LuI3 (R-3): theory against experiment

Formation energy: lab: -548 kJ/mol, or -1.42 eV/atom (formation enthalpy, 298 K); -133.2 kcal/mol, or -1.444 eV/atom (formation enthalpy, hexagonal) | calculated: HSE06+D3 -1.526 eV/atom; r²SCAN+rVV10 -1.539 eV/atom; r²SCAN+D4 -1.558 eV/atom; DFT (PBE) -1.366 eV/atom
Band gap: lab: 4.2 eV | calculated: an optimally tuned hybrid with spin-orbit coupling 4.85 eV; r²SCAN+rVV10 3.29 eV; hybrid DFT (HSE06) 3.89 eV; r²SCAN+D4 3.44 eV; DD-RSH-CAM with spin-orbit coupling 4.65 eV; DFT (PBE) 3.27 eV; DD-r²SCANH with spin-orbit coupling 4.58 eV; HSE06+D3 3.66 eV
Density: lab: 5.68 g/cm³; 5.6 g/cm³ (BiI3 type, single crystal) | calculated: r²SCAN+rVV10 5.7 g/cm³; r²SCAN+D4 5.52 g/cm³; DFT (PBE) 4.75 g/cm³; HSE06+D3 6 g/cm³